Calculated properties

At the RPBE ΔSCF on r2SCAN+rVV10 geometries level, a surface Ru atom (bonded to H, O and 9 Ru; 1.1 Å below the adsorbate-free surface's top heavy atom) beside reacted GeH4 (split into GeH3 (on Ru) and H (on Ru)) on (2×2)-O/Ru(0001) (0.25 ML, hcp hollow) (coverage 0.99 per nm²) (remark: its lab check passed, but had no case like this; other products may be lower) shows a core-level Ru 3d5/2 binding energy (from the Fermi level, calibrated to one measured line) of 280.04 eV and a core-level Ru 3d5/2 binding-energy shift (relative to the substrate's own line) of 0.04 eV.